Simulation summary

When the recoil ejection of TiO3 from the surface of initially bare TiN(100) surface with N replaced by 2 O (2.8 per nm²) (E<sub>kick</sub> = 19.26 eV away from the surface along its normal, on TiO<sub>3</sub> as a whole incl. bridging ligands, single run, 3 Ti-N and 8 O-Ti anchoring bonds, Ti 1.64 Å below the topmost atom, 0.71 nm² cell, 0 K) is calculated with r2SCAN molecular dynamics, the magnetic moment within the TiO3's atomic spheres (at 98.7 fs) is 0.83 μB, the magnetic moment within the TiO3's atomic spheres (at 127.68 fs) is 0.90 μB and the magnetic moment within the TiO3's atomic spheres (at 161.36 fs) is 1.27 μB.